First-principles data

BaVWO6 in C2/c | r2SCAN+U | density 5.87 g/cm³ | energy above competing phases 48 meV/atom
RbSrNb2O6 in P4/mmm | r2SCAN+rVV10 | density 5.79 g/cm³ | energy above competing phases -30 meV/atom | cohesive energy 6.35 eV/atom | states at Fermi level 0.18 per eV per atom
SrIrIn2 in Cmcm | r²SCAN | density 8.72 g/cm³ | energy above competing phases -27 meV/atom | cohesive energy 3.96 eV/atom | states at Fermi level 0.49 per eV per atom
Zr2BN in R-3m | r²SCAN | density 6.46 g/cm³ | energy above competing phases 126 meV/atom | cohesive energy 6.88 eV/atom | states at Fermi level 0.18 per eV per atom
Ti2AlC MAX phase in P63/mmc | r²SCAN | density 4.04 g/cm³ | cohesive energy 5.94 eV/atom | states at Fermi level 0.311 per eV per atom; vs lab value: density 4.1 g/cm³ (211 MAX phase)
MnNi3Ga in Amm2 | r²SCAN | density 8.60 g/cm³ | energy above competing phases 22 meV/atom | cohesive energy 4.31 eV/atom | states at Fermi level 0.35 per eV per atom
LiMgBO3 in P-6 | r2SCAN+U | density 2.64 g/cm³
Na3MoO4 in Pmn21 | r2SCAN+U+rVV10 | density 3.39 g/cm³ | energy above competing phases 72 meV/atom
CaCoO2 in Cmcm | r²SCAN | density 4.42 g/cm³ | energy above competing phases 166 meV/atom | cohesive energy 5.16 eV/atom
PbCeV2O8 in I-4 | r2SCAN+U | density 6.17 g/cm³ | energy above competing phases 9 meV/atom
Cd(OCN)2 in P-3m1 | r2SCAN+rVV10 | density 3.19 g/cm³ | energy above competing phases 172 meV/atom | cohesive energy 5.16 eV/atom
Ni3AlO6 in P-3m1 | r2SCANh | density 5.11 g/cm³ | energy above competing phases 82 meV/atom
double perovskite Sr2CaWO6 in P21/c | r2SCAN+U | density 5.93 g/cm³ | energy above competing phases -40 meV/atom
InAlTe3 in Cc | r²SCAN | density 4.99 g/cm³ | energy above competing phases 6 meV/atom | cohesive energy 3.06 eV/atom
Ga2BiP in I-42d | r²SCAN | density 6.22 g/cm³ | energy above competing phases 60 meV/atom | cohesive energy 3.05 eV/atom
Ag2InGaS4 in I-4 | r²SCAN | density 4.76 g/cm³ | energy above competing phases 0 meV/atom | cohesive energy 3.45 eV/atom
Ca2PtRhO6 in C2/m | r²SCAN | density 7.00 g/cm³ | energy above competing phases 0 meV/atom | cohesive energy 5.09 eV/atom
Sn2Te5 in C2/m | rev-vdW-DF2 | density 6.01 g/cm³ | energy above competing phases 85 meV/atom | states at Fermi level 0.03 per eV per atom
Ba3ZnNb2O9 in Cmmm | r²SCAN | density 6.41 g/cm³ | energy above competing phases 32 meV/atom | cohesive energy 6.03 eV/atom; vs lab value: Ba3ZnNb2O9 (perovskite): density 6.515 g/cm³ (theoretical density from lattice constants)
HfTeS in P3m1 | rev-vdW-DF2 | density 7.19 g/cm³ | energy above competing phases 14 meV/atom | states at Fermi level 0.22 per eV per atom
tetragonal CsAuI3 perovskite | r2SCAN+rVV10 | density 5.83 g/cm³ | energy above competing phases -48 meV/atom | cohesive energy 2.61 eV/atom
NaCa4Ti4TaSi5O25 in P1 | r2SCAN+U | density 3.90 g/cm³ | energy above competing phases 2 meV/atom
MgGeTeO6 in P-31c | r2SCAN+rVV10 | density 5.53 g/cm³ | energy above competing phases 2 meV/atom | cohesive energy 4.69 eV/atom
ErCu3Se3 in P-31m | r²SCAN | density 7.28 g/cm³ | energy above competing phases 18 meV/atom; vs lab value: ErCu3Se3 (trigonal, Cu2Gd2/3Se2 type, P-3m1): density 7.16 g/cm³ (X-ray)